Calculated properties

* gas-phase dissociation SeH(SiMe3)⁻ (in loosely held pieces) → SeH + SiMe3⁻: ωB97M-V//ωB97X-D3(BJ) (remark: not checked against measurements; the ion is at best metastable) dissociation energy at 0 K 2.04 eV
* gas-phase dissociation AlPhCl2⁻ → AlCl2 + Ph⁻: ωB97M-V//ωB97X-D3(BJ) (remark: not checked against measurements) dissociation energy at 0 K 3.84 eV
* the gas-phase dissociation Ti(GeH3)Cl3⁺ (rearranged) → Ti(GeH3)Cl2⁺ (rearranged) + Cl: ωB97M-V//ωB97X-D3(BJ) (remark: not checked against measurements; a ground state's spin is unsure) dissociation energy at 0 K 4.11 eV
* gas-phase dissociation InMe2(OSiMe3)⁻ → InMe(OSiMe3) + CH3⁻: ωB97M-V//ωB97X-D3(BJ) (remark: not checked against measurements) dissociation energy at 0 K 3.32 eV
* gas-phase reaction IrO$_{2}$⁻ → IrO + O⁻: ωB97M-V//ωB97X-D3(BJ) (remark: not checked against measurements; unsure, as CCSD(T) disagrees; includes a large, rough spin-orbit shift; a ground state's spin is unsure) dissociation energy at 0 K 7.26 eV
* bond cleavage in gaseous GeH$_{3}$(SiH$_{3}$)⁻ yielding GeH$_{2}$(SiH$_{3}$)⁻ and a neutral H atom: ωB97M-V//ωB97X-D3(BJ) (remark: not checked against measurements; the ion is at best metastable) dissociation energy at 0 K 1.02 eV
* the gas-phase dissociation CHF2Br⁻ (in loosely held pieces) → CF2Br + H⁻: ωB97M-V//ωB97X-D3(BJ) (remark: not checked against measurements) dissociation energy at 0 K 4.31 eV
* gas-phase dissociation InMe(OMe)⁺ → In(OMe) + CH3⁺: ωB97M-V//ωB97X-D3(BJ) (remark: not checked against measurements) dissociation energy at 0 K 3.82 eV
* Cl loss from TiCl(OH)⁺ to give Ti(OH)⁺ in the gas phase: ωB97M-V//ωB97X-D3(BJ) (remark: not checked against measurements) dissociation energy at 0 K 4.12 eV
* gas-phase dissociation Se(NH2)(NEtMe)⁻ (in loosely held pieces) → Se(NEtMe)⁻ + NH2: ωB97M-V//ωB97X-D3(BJ) (remark: not checked against measurements; the ion is at best metastable) dissociation energy at 0 K 0.66 eV
* gas-phase dissociation GeMe2Cl2⁺ → GeMeCl2 + CH3⁺: ωB97M-V//ωB97X-D3(BJ) (remark: not checked against measurements) dissociation energy at 0 K 3.01 eV
* the gas-phase dissociation TeO2F2⁻ → TeOF2⁻ + O: ωB97M-V//ωB97X-D3(BJ) (remark: not checked against measurements; unsure, as CCSD(T) disagrees) dissociation energy at 0 K 3.00 eV
* the gas-phase dissociation SiH3(CF3)⁻ → SiH2(CF3)⁻ + H: ωB97M-V//ωB97X-D3(BJ) (remark: not checked against measurements; the ion is at best metastable) dissociation energy at 0 K 1.19 eV
* gas-phase dissociation AlCl3(NCMe)⁻ → AlCl2(NCMe) + Cl⁻, NCMe: acetonitrile: ωB97M-V//ωB97X-D3(BJ) (remark: not checked against measurements) dissociation energy at 0 K 3.07 eV
* gas-phase dissociation Si(vinyl)F3⁻ → SiF3⁻ + C2H3: ωB97M-V//ωB97X-D3(BJ) (remark: not checked against measurements; the ion is at best metastable; a dipole-bound anion wouldn't show in this basis) dissociation energy at 0 K 2.04 eV
* gas-phase dissociation BMe(NMe3)⁺ → B(NMe3) + CH3⁺: ωB97M-V//ωB97X-D3(BJ) (remark: not checked against measurements) dissociation energy at 0 K 8.09 eV
* H loss from Ta(O)H⁺ to give TaO⁺ in the gas phase: ωB97M-V//ωB97X-D3(BJ) (remark: not checked against measurements; a ground state's spin is unsure) dissociation energy at 0 K 2.79 eV
* CHF$_{2}$O⁺(g) dissociating from its rearranged geometry to HCOF⁺(g) and F(g), parent molecule: difluoromethoxy radical: ωB97M-V//ωB97X-D3(BJ) (remark: not checked against measurements) dissociation energy at 0 K 6.04 eV
* gas-phase dissociation guan⁺ (rearranged) → (CH3)2CHNCNCH(CH3)2⁺ + NMe2, parent molecule: the neutral radical of the N,N'-diisopropyl-2-dimethylamidoguanidinato ligand: ωB97M-V//ωB97X-D3(BJ) (remark: not checked against measurements) dissociation energy at 0 K 3.67 eV
* the gas-phase dissociation SiCl3(NCO)⁻ → SiCl3 + NCO⁻: ωB97M-V//ωB97X-D3(BJ) (remark: not checked against measurements) dissociation energy at 0 K 2.28 eV
* gas-phase dissociation HfCl3(NMe2)⁺ → HfCl2(NMe2) + Cl⁺: ωB97M-V//ωB97X-D3(BJ) (remark: not checked against measurements) dissociation energy at 0 K 9.76 eV
* the gas-phase dissociation InH(OH)2⁺ (rearranged) → In(OH)2⁺ + H: ωB97M-V//ωB97X-D3(BJ) (remark: not checked against measurements) dissociation energy at 0 K 3.16 eV
* the gas-phase dissociation C2F5Cl⁺ → CF2ClCF2 + F⁺, parent molecule: chloropentafluoroethane: ωB97M-V//ωB97X-D3(BJ) (remark: not checked against measurements) dissociation energy at 0 K 10.89 eV
* dissociation of GeCl$_{2}$(NH$_{2}$)$_{2}$⁺ into GeCl$_{2}$(NH$_{2}$)⁺ and NH$_{2}$ in the gas phase: ωB97M-V//ωB97X-D3(BJ) (remark: not checked against measurements) dissociation energy at 0 K 1.77 eV